4H-silicon carbide, V$_\text{Si}$-Cl$_\text{C}$ pair, 4H polytype, charge +2, spin 3/2, on the hexagonal site of Si and the quasi-cubic site of C, about Cs symmetry, nucleus: Cl with 3 Si at 2.29 to 2.34 Å, part of the defect, 3.04 Å from the atom with the most spin / DD-PBE0 on HSE06 geometries (remark: a state with opposed spins is lower; the ground state is unsure) / C$_Q$(³⁵Cl) 12.1 MHz / site spin magnetisation (Voronoi-cell integration) 0.064 electrons
diamond (carbon), point defect Cl$_\text{C}$, charge +1, spin 1, about C2v symmetry, nucleus: Cl with 4 C at 1.69 to 2.03 Å, part of the defect, 2.03 Å from the atom with the most spin / r²SCAN on HSE06 geometries (remark: the sign means little, as η is near 1) / C$_Q$(³⁵Cl) 52.8 MHz